Q: What does r2SCAN give for AlGaZn$_{3}$Se$_{6}$ (R3) (evaluated at temperature T = 600 K)?
A: The median mean free path (MFP) of heat-conducting phonons is 66 nm, the median heat-carrier speed is 2.1 km s⁻¹ and the median relaxation time of heat-carrying phonons is 28 ps.

Task: estimate the r2SCAN result for CaYCuSeS2 (Cmcm).
Answer: highest longitudinal-optic (LO) polar mode frequency 322 cm-1

Q: What does r²SCAN + spin-orbit coupling give for n-type carriers in ZnCu$_{2}$SiSe$_{2}$S$_{2}$ (Fmm2)?
A: The thermopower at 300 K for a doping level of 1e+18 cm⁻³ is -285 μV/K, the thermopower at 300 K for a doping level of 1e+19 cm⁻³ is -116 μV/K and the thermopower at 300 K for a doping level of 1e+20 cm⁻³ is -46 μV/K.

Q: What does r²SCAN+rVV10 give for Rb2CuTaSe4 (Fddd)?
A: The rms atomic displacement of rubidium per Cartesian direction at 298 K is 0.161 angstrom, the rms atomic displacement of copper per Cartesian direction at 298 K is 0.147 angstrom, the rms atomic displacement of tantalum per Cartesian direction at 298 K is 0.112 angstrom and the rms atomic displacement of selenium per Cartesian direction at 298 K is 0.143 angstrom.

Q: What does r2SCAN give for K2ZrGe2O7 (C2/c)?
A: The ν of the strongest IR band is 713 cm-1, the IR intensity of the most intense mode is 1584 km/mol, the total IR intensity is 9450 km/mol and the highest longitudinal-optic (LO) polar mode frequency is 901 cm-1.

Task: estimate the r2SCAN result for AlY$_{3}$S$_{6}$ (Cmc2$_{1}$) (remark: without LO-TO splitting).
Answer: top zone-centre optical mode 465 cm-1

Q: What does r²SCAN+U give for CoSb$_{2}$O$_{4}$ (P4$_{2}$/m) (evaluated at temperature T = 300 K)?
A: The frequency below which phonons contribute 50% of κ$_{L}$ is 41 cm-1 and the frequency below which phonons contribute 90% of κ$_{L}$ is 212 cm-1.

Task: estimate the r²SCAN + spin-orbit coupling result for n-type carriers in Ba$_{5}$OSe$_{4}$ (I4).
Answer: thermopower at 900 K for a doping level of 1e+18 cm⁻³ -662 μV/K, thermopower at 900 K for a doping level of 1e+19 cm⁻³ -464 μV/K, thermopower at 900 K for a doping level of 1e+20 cm⁻³ -270 μV/K and thermopower at 900 K for a doping level of 1e+21 cm⁻³ -102 μV/K